Task: estimate the PBEsol ΔSCF on r²SCAN geometries result for Si on B's site next to interstitial H in BN (F-43m) (charge 0, atom: B with 4 N at 1.57 to 1.60 Å, 1.6 Å from the defect) (remark: such values missed their lab check, which had only other elements).
Answer: B 1s core-level shift relative to the perfect crystal 0.24 eV

Q: What does PBEsol ΔSCF on r²SCAN geometries give for B on Si's site next to a vacancy of O in α-quartz SiO2 (P3221) (charge +1, atom: B with 3 O at 1.35 to 1.37 Å, part of the defect) (remark: such values missed their lab check, which had only other elements; an unsure alignment)?
A: The B 1s XPS chemical shift vs. B on the Si site (q = -1) is 2.02 eV.